Calculated properties

bare β-Si₃N₄ (0001) surface, surface N atom (bonded to 2 Si, and to Si of the adsorbate; 0.1 Å below the adsorbate-free surface's top heavy atom) beside reacted SiCl4 (split into Cl3Si (on N and Si) and Cl (on Si)), surface coverage 0.67 nm⁻²
functional: r2SCAN+rVV10
remark: the surface is metastable, as it has a lower form; other products may be lower
smallest bond length d(N–Si): 1.77 Å
largest bond length d(N–Si): 1.80 Å
length of the N-Si bond to the adsorbed species: 1.71 Å